Computed values

| Compound | Theory | Remark | ΔH of reaction at 298 K [kJ/mol] |
|---|---|---|---|
| gas-phase oxidative addition of HBr to Pt(CH3)2(CO) to form PtH(CH3)2Br(CO) | PBE0-D3(BJ)//ωB97X-D3(BJ) | the same calculation in ωB97M-V missed its lab check on transition metals' reaction enthalpies; a species has a lower, rearranged form | -64.7 |
| the gas-phase silylation MoCl4 + Si2Cl6 → Mo(SiCl3)Cl3 + SiCl4 | r2SCAN-D4//ωB97X-D3(BJ) | not checked against measurements | -11.7 |